Crystal; System; Theory; Remark; Smallest bond length d(Ti–O) [Å]; Longest Ti-O bond distance [Å]; Shortest Ti–O bond length to the surface [Å]; Longest adsorbate–surface Ti–O bond [Å]; Perpendicular height above the outermost heavy atom of the adsorbate-free substrate [Å]
pristine (101) facet of anatase TiO2; "Ti atom (in C9H21O3Ti; bonded to 3 O, and to 2 O of the surface) of the adsorbed product of the step Ti(OiPr)4 → Ti(OiPr)3* + OiPr*, surface coverage 0.86 nm⁻²"; r2SCAN+rVV10; the product may have lower forms; 1.77; 1.93; 1.84; 2.12; 1.2